{"formula": "HfSc₂Mn₃Ge₃", "sg": "Amm2", "xc": "vdW-DF-cx", "density of states within about 0.4 eV of the Fermi energy [states/eV per atom]": 0.813, "spin polarization around the Fermi energy [%]": -17.80, "highest spin moment of any atom [μ_B]": 2.794}
{"formula": "FePt₄Ni₄", "sg": "I4/mmm", "xc": "BEEF-vdW", "density of states within about 0.4 eV of the Fermi energy [states/eV per atom]": 0.993, "spin polarization around the Fermi energy [%]": -33.29, "highest spin moment of any atom [μ_B]": 2.994}
{"formula": "Nb4Pd", "sg": "Fmmm", "xc": "DFT (PBEsol)", "density of states within about 0.4 eV of the Fermi energy [states/eV per atom]": 1.003}
{"formula": "Ru₆ZnGaSn₄", "sg": "P6/mmm", "xc": "DFT (PBEsol)", "density of states within about 0.4 eV of the Fermi energy [states/eV per atom]": 1.152, "spin polarization around the Fermi energy [%]": -8.33, "elastic stiffness c11 [GPa]": 188.3, "elastic stiffness c12 [GPa]": 187.8, "elastic stiffness c13 [GPa]": 100.5, "elastic stiffness c33 [GPa]": 259.3}
{"formula": "TaNb₂Si₃C₆", "sg": "P3m1", "case": "fixed TaTi₂Si₃C₆ cell", "xc": "MN12-SX", "density of states within about 0.4 eV of the Fermi energy [states/eV per atom]": 0.217}
{"formula": "Sc₂HfIn₃", "sg": "P4/mmm", "xc": "HISS", "remark": "doubtful: the cells may be in different spin or electronic states, so their differences needn't come from the stated change", "density of states within about 0.4 eV of the Fermi energy [states/eV per atom]": 0.614}
{"formula": "Ga₄Sn₃GeSe₄", "sg": "Cm", "xc": "DFT-LDA", "density of states within about 0.4 eV of the Fermi energy [states/eV per atom]": 0.219}
{"formula": "Ti₂Fe₃S₄", "sg": "Cm", "xc": "DFT-LDA", "density of states within about 0.4 eV of the Fermi energy [states/eV per atom]": 0.892, "spin polarization around the Fermi energy [%]": -36.55, "highest spin moment of any atom [μ_B]": 2.297}
{"formula": "TaNbGa₂", "sg": "Pm", "xc": "HISS", "density of states within about 0.4 eV of the Fermi energy [states/eV per atom]": 0.186, "max. Γ phonon freq. (computed cell) [cm^-1]": 319.6}
{"formula": "MnPdPt₂O₆", "sg": "Cmmm", "xc": "AM05", "remark": "not the ground state", "density of states within about 0.4 eV of the Fermi energy [states/eV per atom]": 0.201, "spin polarization around the Fermi energy [%]": 4.83, "highest spin moment of any atom [μ_B]": 4.355}
{"formula": "Cu₁₀SnGe", "sg": "C2/m", "xc": "DFT-LDA", "density of states within about 0.4 eV of the Fermi energy [states/eV per atom]": 0.286}
{"formula": "Ba₂SrCa₇Zn₂", "sg": "I4mm", "case": "fixed Ba₂SrCa₇Mg₂ cell", "xc": "rev-vdW-DF2", "density of states within about 0.4 eV of the Fermi energy [states/eV per atom]": 1.239}
{"formula": "niobium subcarbide", "sg": "P3̄m1", "xc": "HSE03", "density of states within about 0.4 eV of the Fermi energy [states/eV per atom]": 0.309}
{"formula": "TiFeCo₃Au", "sg": "R3m", "xc": "DFT (PBEsol)", "remark": "doubtful", "density of states within about 0.4 eV of the Fermi energy [states/eV per atom]": 1.032, "spin polarization around the Fermi energy [%]": -49.14, "G_VRH [GPa]": 92.76, "Young's modulus E in the Hill approximation [GPa]": 240.0, "max. Γ phonon freq. (computed cell) [cm^-1]": 369.9, "highest spin moment of any atom [μ_B]": 2.277}
{"formula": "Ta₂TiRh₉", "sg": "P3̄m1", "xc": "BEEF-vdW", "density of states within about 0.4 eV of the Fermi energy [states/eV per atom]": 0.741}
{"formula": "Y₁₀ZnIn", "sg": "I4/mmm", "xc": "optB88-vdW", "density of states within about 0.4 eV of the Fermi energy [states/eV per atom]": 1.446}